First-principles data

Q: What does PBEsol give for lead scandium tantalate in Pmm2 (remark: doubtful: it includes the strain energy of another functional's geometry)?
A: The formation energy is -2.40 eV atom⁻¹.

Q: What does MS2 give for Sr₃CaPtO₆ in R3̄c (remark: doubtful: it includes the strain energy of another functional's geometry)?
A: The formation energy is -2.38 eV atom⁻¹.